La₃Sb₂As (No. 71)
functional: r2SCAN+rVV10
mean Bader basin volume (La): 24.0 Å³
mean Bader basin volume (Sb): 43.9 Å³
mean Bader basin volume (As): 38.1 Å³

Ba2HoInSe5 (Cmc21)
functional: r2SCAN+rVV10 shifted to the HSE06 gap
remark: 4f levels left out
calculated onset above band gap: 0.13 eV
onset of direct absorption at 10 per μm: 3.45 eV
direct absorption at 589 nm: 0.41 per μm
efficiency of an ideal solar cell 0.5 μm thick by direct absorption: 17.9 %

TaKI₃Cl₃ (No. 160)
functional: r2SCAN+rVV10
hole mass (in the ab plane): 0.88 m_e
hole mass (along c): 2.9 m_e

PtLaCa₂Ba (No. 123)
functional: r2SCAN
nearest neighbours (La–Pt): 2.82 Å
nearest neighbours (Ca–Pt): 2.94 Å
nearest neighbours (Ba–Ca): 4.07 Å

V₂ZrMgO₆ (No. 1)
functional: r2SCAN+U
energy above hull: 75 meV/atom
density: 4.82 g/cm³

SnAgPt₆ (No. 123)
functional: r2SCAN
electrons per atom (filled shells, Sn 5p): 2.5
band centre from the Fermi level (filled shells, Sn 5p): -5.30 eV

MnBa₂O₄ (No. 62)
functional: r2SCAN+U
elastic constant (C11): 157 GPa
elastic constant (C12): 45.7 GPa
elastic constant (C13): 57.1 GPa
elastic constant (C22): 122 GPa
elastic constant (C23): 49.3 GPa
elastic constant (C33): 80.5 GPa

V₂ErNa₃O₈ (No. 14)
functional: r2SCAN shifted to the HSE06 gap
refractive index at 589 nm (at 46° from a): 1.89
refractive index at 589 nm (along b): 1.90
refractive index at 589 nm (at 11° from c): 1.91

K₂BiCO₇P (No. 11)
functional: r2SCAN
electron mass (along b): 0.87 m_e
electron mass (normal to the bc plane): 1.4 m_e
electron mass (along c): 28 m_e

TaTl₅Se₆ (No. 12)
functional: r2SCAN+rVV10
interband ε2 (3 eV): 9.6
interband ε2 (5 eV): 11

InBiSe₂ (No. 160)
functional: r2SCAN+rVV10
electron density of states mass: 0.62 m_e
effective density of conduction states at 300 K: 1.2e+19 per cm³
distance to the next conduction band: 1.04 eV
hole mass: 0.26 m_e
hole density of states mass: 0.55 m_e
effective density of valence states at 300 K: 1e+19 per cm³

ZnAu₄Ba₇ (No. 8)
functional: r2SCAN
magnetic moment: 0.01 μB/atom